Calculated properties

We ran DD-PBE0 on HSE06 geometries on the Ge-Mg pair (Ge<sub>Si</sub>–Mg<sub>Si</sub>) in β-Si<sub>3</sub>N<sub>4</sub> (charge -1, spin 1/2, about Cs symmetry, nucleus: N with 1 Si at 1.73 Å, 1 Ge at 1.82 Å and 1 Mg at 2.00 Å, with the most spin) and found that its isotropic part of the nitrogen-14 hyperfine tensor is 24.9 MHz, its dipolar hyperfine coupling T of ¹⁴N (A∥ = A<sub>iso</sub> + 2T) is 37.1 MHz and its N↑ − N↓ in the atom's Voronoi cell is 0.769 electrons.

When Ag substituting for Ga (Ag<sub>Ga</sub>) in wurtzite GaN (P6<sub>3</sub>mc) (charge -1, spin 1/2, about C3v symmetry, nucleus: N with 4 Ga at 1.96 Å, 5.35 Å from the atom with the most spin) is calculated with r2SCAN on HSE06 geometries (remark: in a test radical the isotropic part was over 25% off the all-electron value), the isotropic part of the nitrogen-14 hyperfine tensor is 5.81 MHz and the dipolar hyperfine coupling T of ¹⁴N (A∥ = A<sub>iso</sub> + 2T) is 0.45 MHz.

We ran r2SCAN on HSE06 geometries on N on C's site next to N on C's site in C (Fd-3m) (charge +1, spin 1/2, about D3d symmetry, nucleus: N with 3 C at 1.48 Å, part of the defect and with the most spin, mean of 2 alike) (remark: in a test radical the isotropic part was over 25% off the all-electron value) and found that its isotropic part of the nitrogen-14 hyperfine tensor is 102 MHz and its dipolar hyperfine coupling T of ¹⁴N (A∥ = A<sub>iso</sub> + 2T) is 25.9 MHz.

We ran r2SCAN on HSE06 geometries on the Be-Be pair (Be<sub>B</sub>–Be<sub>B</sub>) in hexagonal BN (at the measured lattice, charge +1, spin 3/2, about C1 symmetry, nucleus: N with 1 B at 1.43 Å and 2 Be at 1.58 to 1.62 Å, with the most spin) (remark: in a test radical the isotropic part was over 25% off the all-electron value) and found that its isotropic part of the nitrogen-14 hyperfine tensor is 14.6 MHz and its dipolar hyperfine coupling T of ¹⁴N (A∥ = A<sub>iso</sub> + 2T) is 11.1 MHz.

We ran r2SCAN on HSE06 geometries on the Mg-Zr pair (Mg<sub>Al</sub>–Zr<sub>Al</sub>) in wurtzite AlN (charge +1, spin 1/2, about Cs symmetry, nucleus: N with 3 Al at 1.91 Å and 1 Mg at 2.18 Å, with the most spin) (remark: in a test radical the isotropic part was over 25% off the all-electron value) and found that its isotropic part of the nitrogen-14 hyperfine tensor is 30.7 MHz and its dipolar hyperfine coupling T of ¹⁴N (A∥ = A<sub>iso</sub> + 2T) is 26.3 MHz.

When the N-Si pair (N<sub>O</sub>–Si<sub>La</sub>) in hexagonal La<sub>2</sub>O<sub>3</sub> (P-3m1) (charge +3, spin 1/2, on the O site with 4 La at a mean 2.39 Å, about C1 symmetry, nucleus: N with 1 O at 1.36 Å, 1 Si at 1.82 Å and 2 La at 2.71 to 3.01 Å, part of the defect and with the most spin) is calculated with PBEsol on HSE06 geometries, the isotropic part of the nitrogen-14 hyperfine tensor is 18.1 MHz, the dipolar hyperfine coupling T of ¹⁴N (A∥ = A<sub>iso</sub> + 2T) is 29.5 MHz, the C<sub>Q</sub>(¹⁴N) is -4.69 MHz and the N↑ − N↓ in the atom's Voronoi cell is 0.581 electrons.

When the Al-P pair (Al<sub>Si</sub>–P<sub>Si</sub>) in sinoite (Si<sub>2</sub>N<sub>2</sub>O) (charge +1, spin 1/2, about C1 symmetry, nucleus: N with 2 Si at 1.76 to 1.77 Å and 1 Al at 1.92 Å, with the most spin) is calculated with HSE06 hybrid DFT, the isotropic part of the nitrogen-14 hyperfine tensor is 24.5 MHz, the dipolar hyperfine coupling T of ¹⁴N (A∥ = A<sub>iso</sub> + 2T) is 36.4 MHz, the C<sub>Q</sub>(¹⁴N) is 4.51 MHz, the η is 0.36, the N↑ − N↓ in the atom's Voronoi cell is 0.768 electrons and the s-orbital spin population in the atom's PAW sphere is 0.018 electrons.

When the Ge-N pair (Ge<sub>Zr</sub>–N<sub>O</sub>) in monoclinic ZrO<sub>2</sub> (charge 0, spin 1/2, on the O site with 3 Zr at a mean 2.09 Å, about C1 symmetry, nucleus: N with 1 Ge at 1.93 Å and 2 Zr at 2.25 to 2.28 Å, part of the defect and with the most spin) is calculated with r2SCAN on HSE06 geometries (remark: this charge is never the stable one; in a test radical the isotropic part was over 25% off the all-electron value), the isotropic part of the nitrogen-14 hyperfine tensor is 51.1 MHz and the dipolar hyperfine coupling T of ¹⁴N (A∥ = A<sub>iso</sub> + 2T) is 38.9 MHz.

When N on O's site next to N on O's site in rutile GeO2 (P42/mnm) (charge -1, spin 1/2, about C1 symmetry, nucleus: N with 3 Ge at 1.90 to 1.92 Å, part of the defect and with the most spin) is calculated with PBEsol on HSE06 geometries, the isotropic part of the nitrogen-14 hyperfine tensor is 19.5 MHz, the dipolar hyperfine coupling T of ¹⁴N (A∥ = A<sub>iso</sub> + 2T) is 30.8 MHz, the C<sub>Q</sub>(¹⁴N) is 1.69 MHz and the N↑ − N↓ in the atom's Voronoi cell is 0.647 electrons.

When the Ga-N pair (Ga<sub>Hf</sub>–N<sub>O</sub>) in ZrHfO<sub>4</sub> (Pc) (polar orthorhombic phase, Hf and Zr in alternate (001) planes, charge +1, spin 1/2, on the O site with 2 Hf and 1 Zr at a mean 2.11 Å, about C1 symmetry, nucleus: N with 1 O at 1.38 Å, 1 Ga at 1.92 Å and 1 Zr at 2.40 Å, part of the defect and with the most spin) is calculated with r2SCAN on HSE06 geometries (remark: in a test radical the isotropic part was over 25% off the all-electron value), the isotropic part of the nitrogen-14 hyperfine tensor is 61.3 MHz and the dipolar hyperfine coupling T of ¹⁴N (A∥ = A<sub>iso</sub> + 2T) is 41.7 MHz.

We ran r2SCAN on HSE06 geometries on the N-Na pair (N<sub>O</sub>–Na<sub>Zn</sub>) in zincite (ZnO) (charge -1, spin 1/2, about C3v symmetry, nucleus: N with 3 Zn at 1.93 Å and 1 Na at 2.30 Å, part of the defect and with the most spin) (remark: in a test radical the isotropic part was over 25% off the all-electron value) and found that its isotropic part of the nitrogen-14 hyperfine tensor is 55.8 MHz and its dipolar hyperfine coupling T of ¹⁴N (A∥ = A<sub>iso</sub> + 2T) is 37.9 MHz.

We ran DD-PBE0 on HSE06 geometries on the Ge-N pair (Ge<sub>Al</sub>–N<sub>O</sub>) in α-Al<sub>2</sub>O<sub>3</sub> (R-3c) (charge +1, spin 1/2, about C1 symmetry, nucleus: N with 1 Ge at 1.85 Å and 3 Al at 1.92 to 2.10 Å, part of the defect and with the most spin) and found that its isotropic part of the nitrogen-14 hyperfine tensor is 24.2 MHz, its dipolar hyperfine coupling T of ¹⁴N (A∥ = A<sub>iso</sub> + 2T) is 39.3 MHz, its C<sub>Q</sub>(¹⁴N) is 5.46 MHz and its N↑ − N↓ in the atom's Voronoi cell is 0.830 electrons.